DFT results

Calculations on vanadium incorporated on the Si sublattice complexed with Mg incorporated on the Si sublattice in 4H-silicon carbide (4H polytype, charge 0, Cs symmetry) with HSE06 at r2SCAN's lattice yield a mean distance from Mg to 4 C neighbours (for the defect's Mg, 96-site cell, one k-point) of 2.106 Å.